[harmonic transition-state theory on r²SCAN+rVV10//rev-vdW-DF2] elementary step NH3* → NH2* + H* on PF3-covered Ru(0001) with 2.9 preadsorbed PF3 per nm², simulation cell of 1.02 nm² in the surface plane (remark: the same calculation in rev-vdW-DF2 missed its lab check on clean surfaces' barriers; any barrier to entering the layer is left out): log10 of the reactive uptake coefficient at 300 °C, excluding site blocking by the layer = -1.0